r2SCAN predicts that potassium actinium oxide (K₃AcO₃) (#221) has a mass density of 4.43 g cm⁻³, a formation energy with respect to competing phases of 54 meV atom⁻¹ and a cohesive energy (E_coh) of 4.12 eV/atom.